{"compound": "Sr2LaNi", "space_group": "Cmcm", "method": "PBEsol with the coupling to phonons", "linear specific heat coefficient [mJ/(mol K²)]": 11.36}
{"compound": "NaBi2InO6", "space_group": "R3", "system": "temperature: 300", "method": "Boltzmann equation in PET-MAD, on a structure that the potential relaxed and DFT didn't", "isotropic average of the lattice thermal conductivity κ_l at room temperature from MLP-based BTE calculations [W/m·K]": 2.37, "largest eigenvalue of the κ_l tensor at room temperature (MLIP + BTE) [W/m·K]": 2.59, "phonon thermal conductivity κ_ph in the direction where it is lowest, from the Boltzmann equation with an ML potential at room temperature [W/m·K]": 1.92, "ratio of maximum to minimum directional lattice thermal conductivity at room temperature from the Boltzmann transport equation with a machine learning interatomic potential": 1.35, "mean lattice contribution to the thermal conductivity at room temperature with all elements monoisotopic (Boltzmann equation, machine-learnt potential) [W/m·K]": 2.37, "average phonon linewidth-to-frequency ratio at room temperature from the Boltzmann transport equation with a machine-learned interatomic potential [%]": 3.7}
{"compound": "Li4Be2P2S", "space_group": "I4/mmm", "method": "DFT-r2SCAN", "mass density [g/cm^3]": 1.85, "formation energy with respect to competing phases [meV per atom]": 37, "energy of cohesion [eV/atom]": 3.54}
{"compound": "NaSc(SO4)2", "space_group": "C2/m", "method": "DFT-HSE06", "calculated energy gap [eV]": 6.17}
{"compound": "Zr2N2Po", "space_group": "P63/mmc", "method": "r²SCAN+rVV10", "heat of formation [eV/atom]": -1.57}
{"compound": "ScTc3C", "space_group": "Pm-3m", "method": "r²SCAN+rVV10", "atomic volume [Å^3/atom]": 13.9}
{"compound": "PrRh3B2", "space_group": "P6/mmm", "method": "r²SCAN+rVV10", "heat of formation [eV/atom]": -0.71}
{"compound": "lithium niobate-type magnesium titanate", "method": "HSE06, of the electrons alone, at long wavelengths", "birefringence magnitude": 0.104, "index of refraction (n)": 2.084, "lab value": "MgTiO3 (geikielite (hexagonal), R-3): refractive index 2.19 (mean index)"}
{"compound": "magnesium monofluoride (MgF)", "space_group": "P4/nmm", "method": "DFT-r2SCAN", "net magnetic moment μ [μB/atom]": 0.00}
{"compound": "BaHf(BO3)2", "space_group": "R-3", "system": "temperature: 300", "method": "Boltzmann equation in PET-OMat, on a structure that the potential relaxed and DFT didn't", "isotropic average of the lattice thermal conductivity κ_l at room temperature from MLP-based BTE calculations [W/m·K]": 2.08, "largest eigenvalue of the κ_l tensor at room temperature (MLIP + BTE) [W/m·K]": 2.27, "phonon thermal conductivity κ_ph in the direction where it is lowest, from the Boltzmann equation with an ML potential at room temperature [W/m·K]": 1.71, "ratio of maximum to minimum directional lattice thermal conductivity at room temperature from the Boltzmann transport equation with a machine learning interatomic potential": 1.32, "mean lattice contribution to the thermal conductivity at room temperature with all elements monoisotopic (Boltzmann equation, machine-learnt potential) [W/m·K]": 2.11, "average phonon linewidth-to-frequency ratio at room temperature from the Boltzmann transport equation with a machine-learned interatomic potential [%]": 4.5}
{"compound": "barium nitride hydride (Ba2NH)", "space_group": "R-3m", "method": "DFT-r2SCAN", "heat of formation [eV/atom]": -0.67}
{"compound": "cesium hexafluoroniobate (CsNbF6)", "space_group": "R-3", "method": "r²SCAN+rVV10", "net magnetic moment μ [μB/atom]": 0.00}